DFT results

| compound | space group | system | functional | remark | result |
|---|---|---|---|---|---|
| CoAsP | P2_1 | - | GGA-PBEsol | - | harmonic average of the effective mass of holes over crystal directions 0.614 mₑ |
| ordered Cd0.5Zn0.5MoO4 | P2 | - | GGA-PBE | doubtful | harmonic average of the effective mass of holes over crystal directions 1.819 mₑ |
| MgZnGe2O6 | R3 | - | LDA | doubtful | harmonic average of the effective mass of holes over crystal directions 2.946 mₑ |
| ScYLa2O6 | Cm | - | GGA-PBE | doubtful | harmonic average of the effective mass of holes over crystal directions 2.452 mₑ |
| Al3Ga3As2PSb3 | P31m | - | PBE+D3(BJ) | - | harmonic average of the effective mass of holes over crystal directions 0.152 mₑ; excess enthalpy over a mechanical mixture of P3m1 GaAlAsSb and P3m1 GaAlPSb -1.520 meV atom⁻¹; arithmetic mean of the Voigt and Reuss shear moduli 35.85 GPa; Young's modulus (Voigt–Reuss–Hill average) 90.22 GPa; highest Γ-point phonon frequency of the simulation cell 378.8 cm⁻¹; ν_VRH 0.258 |
| PbO | Pmn2_1 | isolated sheet, 1-layer | r2SCAN+D3(BJ) | - | harmonic average of the effective mass of holes over crystal directions 0.608 mₑ |
| ordered InSe0.5S0.5 | P3m1 | isolated sheet, 1-layer | LDA | - | harmonic average of the effective mass of holes over crystal directions 3.890 mₑ |
| AlGa2As2Sb | Imm2 | - | PBEsol+D3(BJ) | - | harmonic average of the effective mass of holes over crystal directions 0.095 mₑ |